Simulation summary

Task: estimate the r²SCAN+rVV10 result for the reaction Si-H* + SiMe3(NMe2) → Si-SiMe3* + HNMe2 (ligand exchange on a hydrogen-ended surface) on (2×1)-reconstructed Si0.5Ge0.5(100) surface with each dimer atom capped by a single hydrogen atom (1.22 nm² cell) (remark: one random arrangement of the alloy).
Answer: zero-point correction to Ea from the adsorbed state 0.11 eV, ΔE_ZPE of the TS with respect to the separated reactants 0.11 eV, ZPE correction to the adsorption energy of the unreacted adsorbed state 0.01 eV and zero-point energy correction to the reaction energy from the separated reactants to the separated products 0.12 eV

Task: estimate the r²SCAN+rVV10 result for the etch step (*O)Si(CH3)3 + H2O(g) → (*O)Si(CH3)2(OH) + CH4(g) (H2O replacing CH3) on trimethylsilyl-passivated SiO2 (101) surface (α-cristobalite model) with 2.4 ≡Si-O-SiMe3 and 2.4 OH per nm² (1.63 nm² cell).
Answer: zero-point vibrational energy correction to the barrier from the adsorbed state -0.13 eV, ZPVE correction to the saddle-point energy relative to isolated reactants -0.01 eV, ZPE correction to the adsorption energy before reaction 0.12 eV and zero-point energy correction to the reaction energy, from separated reactants to separated products 0.03 eV

Q: What does r²SCAN+rVV10 give for the reaction H* + H* → H2(g) (recombinative desorption; both atoms leave one Ge atom) with both atoms from the first of two neighbouring top atoms that aren't dimerised (GeH-H and GeH-H) on H-covered Ge(001)-2×1, strained by −1.5% in its plane (2.48 nm² cell)?
A: The ΔE_ZPE of activation is -0.11 eV and the ZPE(separated products) − ZPE(initial state) is -0.13 eV.

Task: estimate the r²SCAN+rVV10 result for the reaction WF5* → WF4* + F* (further dissociation; following WF6 → WF5* + F*; the grafted W is bonded to four W of the surface) on bare W(110) surface (1.13 nm² cell).
Answer: ΔE_ZPE of activation 0.01 eV and change in zero-point energy on reaction 0.00 eV

Q: What does r²SCAN+rVV10 give for the reaction SiCl4 → SiCl3* + Cl* (dissociative adsorption) on bare Mo(110) surface (1.12 nm² cell)?
A: The zero-point correction to Ea from the adsorbed state is -0.01 eV, the ΔE_ZPE of the TS with respect to the separated reactants is -0.01 eV and the ZPE correction to the adsorption energy of the unreacted adsorbed state is 0.01 eV.

Task: estimate the r²SCAN+rVV10 result for the etch step F2(g) → F (on 1 O) + F (on 1 Ti) (F2 breaking its F-F bond) on pristine rutile TiO2(110) (1.15 nm² cell) (remark: sensitive to the slab's thickness).
Answer: zero-point vibrational energy correction to the barrier from the adsorbed state -0.01 eV, ZPVE correction to the saddle-point energy relative to isolated reactants 0.01 eV, ZPE correction to the adsorption energy before reaction 0.02 eV and ΔZPE of reaction (separated reactants → product) 0.04 eV

Task: estimate the r²SCAN+rVV10 result for the reaction NH3(g) + H* → NH2* + H2(g) (exchange with a surface group; the molecule's H atom bonds to the surface group's H atom, and the rest of the molecule stays on the surface) at a surface Al atom on AlN (11-20) surface, otherwise clean (1.07 nm² cell).
Answer: zero-point correction to Ea from the adsorbed state -0.13 eV, ΔE_ZPE of the TS with respect to the separated reactants 0.00 eV, ZPE correction to the adsorption energy of the unreacted adsorbed state 0.13 eV and zero-point energy correction to the reaction energy from the separated reactants to the separated products -0.14 eV

Task: estimate the r²SCAN+rVV10 result for the reaction P(SiH3)3(g) → P(SiH3)2* + SiH3* (dissociative adsorption) at two bonded surface atoms (bare Si and bare Si) on H-covered Si(110) surface, apart from the reacting sites (1.25 nm² cell).
Answer: zero-point correction to Ea from the adsorbed state -0.02 eV, ΔE_ZPE of the TS with respect to the separated reactants 0.00 eV, ZPE correction to the adsorption energy of the unreacted adsorbed state 0.02 eV and ΔZPE of reaction (separated reactants → product) 0.03 eV

Task: estimate the r²SCAN+rVV10 result for the etch step *GaF + HF(g) → *GaF-F + H (on 1 N) (HF splitting its H-F bond) on GaN(0001), with three F for every four top Ga atoms (at a site where one N atom starts bonded to Ga at 1.95, Ga at 1.95, Ga at 1.95, Ga at 1.97 Å, 1.05 nm² cell) (remark: the polar slab has an unscreened field; the saddle covers only a later part of the step).
Answer: zero-point vibrational energy correction to the barrier from the adsorbed state -0.08 eV and ZPVE correction to the saddle-point energy relative to isolated reactants -0.02 eV

Q: What does r²SCAN+rVV10 give for the etch step *Cu + *I → CuI(g) (the Cu is an adatom, and takes I from the terrace) on Cu(100) with a terrace I coverage of 1.0 nm⁻² (1.01 nm² cell)?
A: The ZPE correction to Ea is 0.00 eV and the zero-point contribution to ΔE_rxn to the separated products is -0.03 eV.

Task: estimate the r²SCAN+rVV10 result for the reaction O-ZnEt* + N2O → O-Zn(OEt)* + N2 (oxidant's insertion; following O-H* + ZnEt2 → O-ZnEt* + C2H6; the grafted Zn is bonded to one O and one OH of the surface) on wurtzite ZnO(0001) with a bridging hydroxyl coverage of 5.6 OH/nm² (1.08 nm² cell) (remark: a structure isn't fully relaxed; the polar slab has an unscreened field).
Answer: zero-point correction to Ea from the adsorbed state -0.10 eV and ΔE_ZPE of the TS with respect to the separated reactants -0.07 eV

Task: estimate the r²SCAN+rVV10 result for the reaction O-H* + MoF6 → O-MoF5* + HF (first ligand exchange) on hydroxylated m-HfO2(-111) with 2.3 terminal and 2.3 bridging OH groups per nm² (1.31 nm² cell) (remark: other bonds change too).
Answer: zero-point correction to Ea from the adsorbed state -0.12 eV, ΔE_ZPE of the TS with respect to the separated reactants -0.02 eV, ZPE correction to the adsorption energy of the unreacted adsorbed state 0.10 eV and zero-point energy correction to the reaction energy from the separated reactants to the separated products -0.05 eV

Task: estimate the r²SCAN+rVV10 result for the etch step (*N)2(*NH)SiF + H2O(g) → (*N)2SiF(OH)···*NH2 (H2O adding across the Si-N back bond (to *NH); biaxially strained by -4%) on β-Si3N4(0001) with 6.0 NH2 and 6.0 NH per nm² (1.38 nm² cell).
Answer: ZPE(TS) − ZPE(adsorbed reactant) -0.06 eV, ΔE_ZPE of the transition state vs. separated reactants 0.01 eV, zero-point energy correction to the adsorption energy prior to reaction 0.07 eV and ΔZPE of reaction, from isolated reactants to product 0.15 eV

Task: estimate the r²SCAN+rVV10 result for the reaction MoCl5 → MoCl4* + Cl* (dissociative adsorption) on bare Ti(0001) surface (1.19 nm² cell) (remark: r2SCAN+rVV10's magnetism here may be an artefact).
Answer: zero-point correction to Ea from the adsorbed state -0.01 eV, ΔE_ZPE of the TS with respect to the separated reactants 0.02 eV, ZPE correction to the adsorption energy of the unreacted adsorbed state 0.03 eV and ΔZPE of reaction (separated reactants → product) 0.03 eV

Q: What does r²SCAN+rVV10 give for the reaction Bi (adatom) + Ge (top layer) → Bi (top layer) + Ge (adatom) (an adatom's exchange into the top layer) on 2×1-reconstructed clean Ge(001) (2.56 nm² cell)?
A: The ΔE_ZPE of activation is -0.02 eV and the change in zero-point energy on reaction is 0.00 eV.

Task: estimate the r²SCAN+rVV10 result for the reaction O-H* + Hf(OtBu)4 → O-Hf(OtBu)3* + tBuOH (first ligand exchange) on hydroxylated alpha-Al2O3 (0001) surface with 15.3 bridging OH groups per square nanometre (1.37 nm² cell) (remark: crowded by its periodic images).
Answer: zero-point correction to Ea from the adsorbed state -0.11 eV and ΔE_ZPE of the TS with respect to the separated reactants -0.16 eV